Simulation summary

[HSE06 hybrid DFT] zinc blende cadmium(II) telluride, Pb_Cd center: nearest-neighbour Pb–Te distance, charge state +2 = 2.88 Å, off-center displacement of Pb (charge state +2) = 0.05 Å, nearest-neighbour Pb–Te distance, charge state +1 = 2.96 Å, off-center displacement of Pb (charge state +1) = 0.02 Å